Computed values

| Compound | Space group | Method | Result |
|---|---|---|---|
| C32H22CuN8O4S4 | P1 | r2SCAN+rVV10 | effective density of states in the valence band at 300 K 3.2e+20 per cm³; separation of the two highest valence bands in the VBM spin channel 0.26 eV; E$_{VBM}$ − E$_{VBM}$(opposite spin) 0.23 eV |
| Co$_3$Ta$_2$ | Fdd2 | r2SCAN | maximum ρλ over the transport axes 19.0 ×10⁻¹⁶ Ω m² |
| In6SnBi2 | C2/m | r2SCAN+rVV10 | ⟨V$_{Bader}$⟩(In) 26.4 Å^3; ⟨V$_{Bader}$⟩(Sn) 29.8 Å^3; ⟨V$_{Bader}$⟩(Bi) 33.1 Å^3 |
| In$_2$ZnMgBa | I-4m2 | r2SCAN | density of states at the Fermi level 0.40 per eV per atom |
| SnIn$_6$Mg | P4/mmm | r2SCAN | density of states at the Fermi level 0.47 per eV per atom |
| Sn$_2$Cu$_2$Gd | P4/nmm | r2SCAN | EFG V$_{zz}$ (Gd) 5.29 ×10²¹ V/m²; EFG asymmetry (Gd) 0.00; Gd quadrupolar coupling constant C$_Q$ (absolute value) 163 MHz; maximum gadolinium nuclear quadrupole resonance (NQR) frequency 81.3 MHz |
| InZn$_2$SbO$_6$ | C2/c | r2SCAN shifted to the HSE06 gap | direct optical absorption onset E$_{onset}$ at 1 μm⁻¹ 3.15 eV; calculated absorption threshold measured from the band-gap energy 0.27 eV; direct optical absorption onset E$_{onset}$ at 10 μm⁻¹ 4.45 eV; absorption coefficient at 589 nm from direct transitions 0.00 per μm; limiting efficiency of a 0.5-micrometre-thick solar cell based on the direct absorption spectrum 3.2 % |
| Cs4Y2O4(O2) | C2/m | r2SCAN | effective mass of electrons 1.10 m_0 |
| GaRhFeMn | P-4m2 | r2SCAN | electron occupation of the 4s subshell per gallium atom 1.3; occupied Ga 4s band center relative to the Fermi level -7.64 eV; electron occupation of the 4p subshell per gallium atom 2.6; occupied Ga 4p band center relative to the Fermi level -3.94 eV |
| AlK$_2$F$_5$ | P4/mmm | r2SCAN | Al quadrupolar coupling constant C$_Q$ (absolute value) 9.23 MHz; maximum aluminum nuclear quadrupole resonance (NQR) frequency 2.77 MHz |
| VK$_2$OF$_5$ | Cm | r2SCAN | shortest V–O bond length 1.60 Å; shortest V–F bond length 1.84 Å; shortest K–F bond length 2.55 Å |
| SnGaMg$_6$ | Amm2 | r2SCAN | imaginary part of the interband dielectric function at 0.5 eV 120; imaginary part of the interband dielectric function at 0.75 eV 104; imaginary part of the interband dielectric function at 1 eV 74; imaginary part of the interband dielectric function at 1.25 eV 59; imaginary part of the interband dielectric function at 1.5 eV 40; imaginary part of the interband dielectric function at 2 eV 20 |